With PBEsol ΔSCF on r2SCAN+rVV10 geometries, we obtain for a surface Ir atom (bonded to H and 9 Ir; level with the adsorbate-free surface's top heavy atom; one of 4 alike) beside reacted AsH3 (split into As (on Ir) and 3 × H (on Ir)) on bare Ir(111) slab (coverage 0.98 per nm²) (remark: its lab check passed, but had no case like this; other products may be lower) an E_B(Ir 4f7/2) (E_F = 0, calibrated to one experimental line) of 60.37 eV and a ΔBE(Ir 4f7/2) vs. the substrate peak of -0.44 eV.